Computed values

When a (010)-oriented Ge2SiN4 surface (P21/m) (film thickness 6.0 Å) is calculated with DFT-LDA, the surface energy σ is 2.5 J/m^2. When a (001)-oriented CoB surface (Pnma) (film thickness 7.8 Å) is calculated with DFT (PBEsol), the surface energy σ is 3.6 J/m^2. When a (100)-oriented perovskite NaSbO3 surface (film thickness 8.2 Å) is calculated with r2SCAN meta-GGA, the surface energy σ is 1.5 J/m^2. We ran PW91 on a (110)-oriented thortveitite-type In2Si2O7 surface (film thickness 15.4 Å) (remark: doubtful: it includes the strain energy of another functional's geometry) and found that its surface energy σ is 0.8 J/m^2. When a (11-20)-oriented CuPt-ordered Ga2AsSb surface (film thickness 8.3 Å) is calculated with DFT-LDA (remark: doubtful: it includes the strain energy of another functional's geometry), the surface energy σ is 0.7 J/m^2. We ran r2SCAN meta-GGA on a (010)-oriented Li2CuO2 surface (Immm) (film thickness 5.6 Å) (remark: doubtful: it includes the strain energy of another functional's geometry) and found that its surface energy σ is 0.7 J/m^2. When a (110)-oriented ScVAl2 surface (Pmmm) (film thickness 9.1 Å) is calculated with r2SCAN meta-GGA (remark: doubtful: it includes the strain energy of another functional's geometry), the surface energy σ is 1.5 J/m^2. When the (001) surface of PaC2 (I4/mmm) (12.2 Å film) is calculated with r2SCAN meta-GGA, the surface energy σ is 1.7 J/m^2. When a (100)-oriented anatase-type ZrO2 surface (I41/amd) (film thickness 8.1 Å) is calculated with AM05 (remark: doubtful: it includes the strain energy of another functional's geometry), the surface energy σ is 0.9 J/m^2. In the lab, ZrO2 (amorphous) shows a mean surface energy of 0.5 J/m² (surface in air, drop solution calorimetry). When a (110)-oriented zinc-blende GaAs surface (F-43m) (film thickness 12.2 Å) is calculated with DFT (PBEsol) (remark: doubtful: it includes the strain energy of another functional's geometry), the surface energy σ is 0.7 J/m^2. In the lab, the (110) surface of GaAs (F-43m) shows a surface energy of 0.76 J/m² (single crystal, (110) face, double cantilever beam). When the (001) facet of stishovite (SiO2) (film thickness 8.0 Å) is calculated with PBE+D3(BJ) (remark: doubtful: it includes the strain energy of another functional's geometry), the surface energy σ is 3.1 J/m^2. In experiments on SiO2 (amorphous, fused silica), the mean surface energy is 0.3 J/m² (approximate, solid-vapour). We ran r2SCAN meta-GGA on a (001)-oriented FeB-type MnB surface (film thickness 8.2 Å) (remark: doubtful: it includes the strain energy of another functional's geometry) and found that its surface energy σ is 3.4 J/m^2. When a (101)-oriented CuBi2 surface (I4/mcm) (film thickness 6.6 Å) is calculated with DFT-LDA (remark: doubtful: it includes the strain energy of another functional's geometry), the surface energy σ is 0.4 J/m^2. When the (001) surface of ZnS2 (Pa-3) (6.0 Å film) is calculated with MACE-MPA-0 (machine-learned potential), the surface energy σ is 0.2 J/m^2. When the (001) surface of rock-salt YN (Fm-3m) (7.3 Å film) is calculated with r2SCAN meta-GGA, the surface energy σ is 1.2 J/m^2. We ran r2SCAN meta-GGA on a (100)-oriented FeSbAs surface (Pmn21) (film thickness 7.6 Å) (remark: doubtful: it includes the strain energy of another functional's geometry) and found that its surface energy σ is 1.3 J/m^2. When the (010) surface of GeSc2Se2Te2 (Imm2) (11.4 Å film) is calculated with r2SCAN meta-GGA (remark: doubtful: it includes the strain energy of another functional's geometry), the surface energy σ is 0.2 J/m^2. We ran DFT (PBE) on a (0001)-oriented AlP surface (R-3m) (film thickness 13.2 Å) and found that its surface energy σ is 1.4 J/m^2. We ran DFT-LDA on a (110)-oriented KFe2S3 surface (Cmcm) (film thickness 6.7 Å) (remark: doubtful: it includes the strain energy of another functional's geometry) and found that its surface energy σ is 0.3 J/m^2. We ran LAK on a (010)-oriented SiGeO4 surface (Cmmm) (film thickness 12.4 Å) (remark: doubtful: it includes the strain energy of another functional's geometry) and found that its surface energy σ is 1.2 J/m^2. We ran DFT-LDA on a (110)-oriented ScVGe4 surface (F222) (film thickness 6.6 Å) (remark: doubtful: it includes the strain energy of another functional's geometry) and found that its surface energy σ is 1.4 J/m^2. When a (0001)-oriented Cu3Sn surface (P63/mmc) (film thickness 6.4 Å) is calculated with vdW-DF-cx (remark: doubtful: it includes the strain energy of another functional's geometry), the surface energy σ is 1.3 J/m^2. We ran DFT (PBEsol) on the (101) surface of RuNiSi4 (P4/mmm) (6.3 Å film) and found that its surface energy σ is 1.3 J/m^2. When a (11-20)-oriented wurtzite AlAs surface (P63mc) (film thickness 12.1 Å) is calculated with RPBE (remark: doubtful: it includes the strain energy of another functional's geometry), the surface energy σ is 0.6 J/m^2.